* CaCuGe₃Pd₂Sr (P1): r²SCAN lattice parameter a 6.128 Å, b lattice parameter 6.133 Å, cell parameter along the c axis 8.857 Å, density 6.406 g/cm^3, mean distance to the closest neighbouring atom 2.633 Å, minimum first-shell coordination distance d_min of Cu 2.387 Å
* Mn4NiC2As (P-6m2), +1.6% biaxial strain in the (11-20) plane: mBEEF electronic density of states near the Fermi level (within about 0.2 eV) 0.568 states/eV per atom, spin polarization near EF -43.46 %, highest spin magnetic moment among all atomic sites 2.711 μB
* dinickel orthosilicate spinel, at 10 GPa: PBEsol net magnetic moment μ 0.57 μ_B/atom
* Pt₇Sn (Fm-3m): RPA@r2SCAN ΔEf -0.22 eV atom⁻¹
* Br₆CsPb₂Rb (P4/mmm), +2.4% shear strain between [110] and [001]: HSE06 mean distance to the closest neighbouring atom 3.212 Å, minimum first-shell coordination distance d_min of Cs 4.185 Å, largest Cs–ligand distance in the first coordination shell 4.264 Å
* MoSSe₃Te₂W₂ (P1), Cm order with 17% unlike pairs: HSE06+D3 calculated bandgap energy 1.45 eV
* HgSe₂TeZn₂ (Cm): WC ΔEf -0.39 eV atom⁻¹
* L21 MnRu₂Sb: OFR2 net magnetic moment μ 1.01 μ_B/atom